DFT results

Calculations on Sc4NiAlSi4 [Amm2] (no spin) with r2SCAN meta-GGA yield a formation enthalpy of -0.77 eV per atom.
In the lab, CuS (hexagonal, P63/mmc) shows a formation enthalpy of -53 kJ/mol. Calculations on copper(II) sulfide (CuS) [No. 205] (no spin) with DFT (PBE) yield a formation enthalpy of -0.09 eV per atom.